First-principles data

crystal  space group  method  unit-cell edge length a [Å]  lattice parameter b [Å]  unit-cell parameter c [Å]
Ga3In2Sb5  C2, No. 5  r2SCAN meta-GGA  14.03  6.311  9.926